DFT results

| Compound | Case | Theory | Remark | E_seg at the most stable site vs. the same site type in bulk CuAl2 (negative if bound) [eV] |
|---|---|---|---|---|
| Mo substituting for Cu at the (211) twin boundary in θ-CuAl2 | 1.36 solute atoms per nm² | r²SCAN | not checked against measurements; may include another fault beside the boundary | -0.79 |